According to vdW-DF3-opt1, YMg4Ca5 (P4/mmm) (remark: doubtful: it includes the strain energy of another functional's geometry) has a formation energy from the elements of -0.04 eV/atom.
According to r²SCAN, RuSbP (Pmn2_1) (remark: doubtful: it includes the strain energy of another functional's geometry) has a formation energy from the elements of -0.42 eV/atom.
At the PET-MAD-S 1.6 (machine-learned potential) level, SnSi8C (Cm) shows a formation energy from the elements of 0.20 eV/atom.
At the r²SCAN level, Ba3WO6 (C2/m) shows a formation energy from the elements of -2.91 eV/atom.